First-principles data

silicon carbodiimide nitride (Si$_2$CN$_4$) (space group Aea2), Sn-on-Si substitution (SnSi)
functional: r2SCAN with HSE06 band edges
remark: may be too deep; such peaks were too low in GaN
photoluminescence peak energy for radiative recombination of a valence-band hole with the defect in charge state -2: 2.31 eV